Calculated properties

## Tl2LuYO4 (space group P2/m)
HSE06+D3 results
theoretical smallest direct band-gap energy Eg,dir: 2.64 eV
mass density: 9.37 g/cc

## MgBe2P2 (space group P-3m1)
diffusion Monte Carlo on cohesion (with LDA's fixed nodes) results
DMC cohesive energy: 3.55 eV atom⁻¹

## CsMnO4 (space group Pnma)
r2SCAN+U results
formation enthalpy: -1.4 eV atom⁻¹

## CaMnSb2 (space group P4/nmm)
r²SCAN results
mass density: 5.38 g/cc
energy relative to competing phases: -20 meV/atom
cohesion energy: 3.30 eV atom⁻¹
Fermi-level density of states: 0.17 per eV per atom
measured: CaMnSb2 (SrZnSb2 type, Pnma): density = 5.43 g/cm³ (single crystal, X-ray density, X-ray diffraction)

## YAs2P3 (space group P2_1/m)
r²SCAN results
average volume per atom: 22 Å3/atom

## CuGaCl4 (space group P-42c)
r2SCAN+rVV10 results
mass density: 3.23 g/cc
energy relative to competing phases: -36 meV/atom
cohesion energy: 3.22 eV atom⁻¹

## KNiF4 (space group R-3)
r2SCAN+U results
net magnetic moment μ: 0.2 μB/atom

## VPtSi (space group Pnma), no spin
r²SCAN results
modulus of rigidity: 78 GPa
Young's modulus E: 209 GPa